According to DFT (PBEsol), FeCu₂ (Fmmm, #69) (remark: not the ground state) has a longest distance from Cu to its first shell of neighbours of 2.557 Å.